Calculated properties

crystal; space group; functional; lattice constant a [Å]; lattice constant c [Å]
La-Ni-Pb compound La₅NiPb₃; P6₃/mcm; PBE; 9.661; 7.173